Computed values

- chlorine-on-oxygen substitutional defect in amorphous indium-gallium-zinc oxide (In:Ga:Zn molar ratio of 3:1:1), for EF at the conduction band minimum and ½Cl₂ and ½O₂ reservoirs, at the oxygen site formerly bound to zinc at 2.00 and 2.06 Å and indium at 2.12 and 2.21 Å: HISS (remark: a learned potential made the glass; not checked against measurements; one site in one model) E^f (q = +1) 1.84 eV
- nitrogen-on-oxygen substitutional defect in amorphous indium-gallium-zinc oxide (In:Ga:Zn molar ratio of 2:1:2), O site originally coordinated by Zn (1.96 Å) and three In (2.10, 2.18, 2.33 Å), EF at the CBM, referenced to ½N₂ and ½O₂: r2SCAN meta-GGA (remark: a learned potential made the glass; not checked against measurements, and a related check on crystals missed; one site in one model; may include the glass's own relaxation; includes a lasting rearrangement of the glass) E^f (q = +1) 4.75 eV
- interstitial O in amorphous Ga-Zn oxide (Ga:Zn = 5:1), at a site where it rests at charge 0 as a peroxide ion, with O bonded to Ga at 1.84 Å, and O bonded to Ga at 1.87 Å, Ga at 1.93 Å, Fermi level at the conduction band minimum, against ½O2: DD-PBE0 (remark: a learned potential made the glass; not checked against measurements, and a related check on crystals missed; one site in one model) E^f (q = 0) 1.35 eV, E^f (q = -2) -3.06 eV
- atomic O adsorbed on Ru(0001) precovered with 2.0 CH2CHCHCH2 per nm², 1.02 nm² cell: r2SCAN+rVV10//rev-vdW-DF2 (remark: the same calculation in rev-vdW-DF2 missed its lab check on clean surfaces) energy of formation from H₂O(g) and H₂(g) -0.65 eV, coverage-induced change in adsorption energy from the clean surface (positive if weaker) 0.07 eV